SevenNet-l3i5 (machine-learned potential) run on tetragonal CaMnFeAs2 in I-4m2, No. 119 (remark: doubtful: it relaxed to a cell whose proportions differ from the given one's by over 8%) finished: GH = 26.50 GPa, Hill Young's modulus EH = 71.08 GPa, elastic stiffness c11 = 151.4 GPa, elastic stiffness c12 = 59.57 GPa, elastic stiffness c13 = 58.03 GPa, elastic stiffness c33 = 71.76 GPa
Stillinger-Weber (force field) run on monoclinic Zn2Cd2S3Se in Cm, No. 8 finished: GH = 32.77 GPa, Hill Young's modulus EH = 84.77 GPa, highest zone-center phonon frequency of the computed cell = 435.6 1/cm, formation energy referenced to the Cm phases of Zn4S3Se and Cd4S3Se = 22.73 meV/atom
DFT (PBE) run on zinc-blende aluminium phosphide in F-43m, No. 216 finished: GH = 47.17 GPa, Hill Young's modulus EH = 118.9 GPa, elastic stiffness c11 = 125.8 GPa, elastic stiffness c12 = 61.34 GPa, elastic stiffness c44 = 60.88 GPa, VRH Poisson's ratio = 0.261
PET-OMat-S (machine-learned potential) run on tetragonal Pt8Si3Ge in I4/mmm, No. 139 finished: GH = 58.32 GPa, Hill Young's modulus EH = 159.1 GPa, elastic stiffness c11 = 351.3 GPa, elastic stiffness c12 = 106.3 GPa, elastic stiffness c13 = 157.2 GPa, elastic stiffness c33 = 231.1 GPa
PET-OMat-S (machine-learned potential) run on monoclinic Ru2GaBi in P21, No. 4 finished: GH = 40.52 GPa, Hill Young's modulus EH = 110.7 GPa, VRH Poisson's ratio = 0.365, longitudinal wave velocity of the polycrystalline aggregate = 4.043 km s⁻¹, transverse elastic wave velocity in the polycrystal = 1.862 km s⁻¹, Debye temperature from elastic constants = 242.5 K
SevenNet-l3i5 (machine-learned potential) run on rhombohedral CoNi3O6 in R3, No. 146 finished: GH = 49.98 GPa, Hill Young's modulus EH = 137.4 GPa, highest zone-center phonon frequency of the computed cell = 525.1 1/cm, formation energy referenced to the R-3c phases of Ni2O3 and Co2O3 = -58.85 meV/atom, VRH Poisson's ratio = 0.375, longitudinal wave velocity of the polycrystalline aggregate = 6.514 km s⁻¹
DFT (PBE) run on rhombohedral Mg2SnSiO6 in R3, No. 146 finished: GH = 90.34 GPa, Hill Young's modulus EH = 227.4 GPa, highest zone-center phonon frequency of the computed cell = 674.6 1/cm, formation energy referenced to the R-3 phases of MgSiO3 and MgSnO3 = 35.27 meV/atom, VRH Poisson's ratio = 0.259, longitudinal wave velocity of the polycrystalline aggregate = 7.680 km s⁻¹
SevenNet-l3i5 (machine-learned potential) run on monoclinic Ga2ScAlO6 in Cm, No. 8 finished: GH = 69.94 GPa, Hill Young's modulus EH = 182.1 GPa, highest zone-center phonon frequency of the computed cell = 717.4 1/cm, formation energy referenced to the C2/m phases of GaAlO3 and GaScO3 = 30.89 meV/atom, VRH Poisson's ratio = 0.302, longitudinal wave velocity of the polycrystalline aggregate = 7.331 km s⁻¹
PET-OMat-S (machine-learned potential) run on trigonal PdNiIn3 in P3m1, No. 156 finished: GH = 38.37 GPa, Hill Young's modulus EH = 100.6 GPa, elastic stiffness c11 = 128.0 GPa, elastic stiffness c12 = 66.68 GPa, elastic stiffness c13 = 60.37 GPa, elastic stiffness c33 = 175.1 GPa
rVV10 run on monoclinic Ge4STe2Se in Pm, No. 6 finished: GH = 12.84 GPa, Hill Young's modulus EH = 33.19 GPa, highest zone-center phonon frequency of the computed cell = 274.8 1/cm, VRH Poisson's ratio = 0.292
DFT (PBEsol) run on monoclinic Pb4SSeTe2 in C2/m, No. 12 finished: GH = 28.60 GPa, Hill Young's modulus EH = 72.12 GPa, VRH Poisson's ratio = 0.261, longitudinal wave velocity of the polycrystalline aggregate = 3.273 km s⁻¹, transverse elastic wave velocity in the polycrystal = 1.862 km s⁻¹
DFT (PBEsol) run on rhombohedral Cd5S4Te in R3m, No. 160 finished: GH = 13.63 GPa, Hill Young's modulus EH = 37.83 GPa, elastic stiffness c11 = 77.71 GPa, elastic stiffness c12 = 49.77 GPa, elastic stiffness c13 = 39.69 GPa, elastic stiffness c33 = 89.46 GPa